Simulation summary

[DFT (PBEsol)] BaGe2Li2Mg2 (R-3m), at the r2SCAN equilibrium geometry: a-axis ρ₀λ figure of merit in the constant-mean-free-path approximation = 87.4 ×10⁻¹⁶ Ω m², resistivity–mean free path product for transport along c, constant-λ approximation = 95.4 ×10⁻¹⁶ Ω m², constant-mean-free-path ρλ (harmonic mean over the three principal axes) = 89.9 ×10⁻¹⁶ Ω m²
[r2SCAN-D4//ωB97X-D3(BJ)] gaseous GaFI2, name: fluorodiiodogallium (remark: this method's mean absolute error is over its lab check's limit): ionization energy without geometry relaxation = 9.61 eV
[rev-vdW-DF2] PtCp adsorbed on Si-terminated PtSi(011) (axes b < a < c): smallest bond length between Pt of the adsorbate and Si of the surface = 2.35 angstrom, minimum Pt-Pt bond length between adsorbate and surface = 2.83 angstrom, smallest bond length between C of the adsorbate and Si of the surface = 1.99 angstrom, r_max(C–C), adsorbate-internal bonds = 1.57 angstrom, length of the longest Pt-C bond within the adsorbed species = 2.32 angstrom
[ωB97M-V//ωB97X-D3(BJ)] gaseous Ta(OH)⁺, cation of: hydroxotantalum (remark: a ground state's spin is unsure): GS spin multiplicity = 4
[r2SCAN+rVV10] neodymium-doped TiO2 anatase (2 Nd in place of titanium and 1 vacant oxygen site in 16 formula units), lowest in energy of the arrangements tried, cell shape and volume relaxed, space group P1 (remark: not checked against measurements; 4f levels left out): O contribution to the valence band maximum = 0.94, Ti contribution to the valence band maximum = 0.05, relative contribution of Ti orbitals to the CB edge = 0.96
[r2SCAN meta-GGA] GaN (gallium nitride), O_N–Ge_Ga, q = 0 (remark: such values missed their lab check, which had only other elements): Ga 2p binding-energy shift from the defect-free crystal in the initial-state approximation (average of 2 atoms 2.2 Å from the defect center) = 0.12 eV, initial-state Ga 2p core-level binding energy shift relative to the pristine crystal for an atom 2.3 Å from the defect center = 0.07 eV, initial-state Ga 2p core-level binding energy shift relative to the pristine crystal for an atom 3.1 Å from the defect center = 0.11 eV, Ga 2p binding-energy shift from the defect-free crystal in the initial-state approximation (average of 3 atoms 4.2 Å from the defect center) = -0.04 eV
[r2SCAN meta-GGA] Σ55 (756)[11-2] symmetric tilt grain boundary in fcc Cu (remark: this method missed its lab check): grain boundary energy = 0.733 J/m², areal excess volume = 0.20 angstrom
[harmonic transition-state theory on r2SCAN+rVV10//rev-vdW-DF2] NH2(a) + O(a) → NH(a) + OH(a) on an ε-TaN(10-11) slab terminated by N atoms (remark: the same calculation in rev-vdW-DF2 missed its lab check on barriers; the barrier may be too low, as DFT didn't follow the whole path; a much lower path may exist): log10 of the forward rate constant in site⁻¹ s⁻¹ at 200 °C and unit coverages = -0.7, log10 of the forward rate constant in site⁻¹ s⁻¹ at 300 °C and unit coverages = 1.6, log10 of the forward rate constant in site⁻¹ s⁻¹ at 400 °C and unit coverages = 3.3, log10 k_b (s⁻¹ per site, unit coverages) at 300 °C = 5.3